First-principles data

We ran DFT (PBEsol) on a sheet of Na2ReI4Br2 (remark: doubtful: the cell and its end members may not have kept one structure) and found that its E_mix (reference: Na2ReI6 and Na2ReBr6 sheets of the same type) is 1.792 meV per atom.